zinc-blende InAs in F-43m, Ga on In's site, neutral / DFT (r2SCAN) / d_Ga–As (4 nearest As) 2.50 Å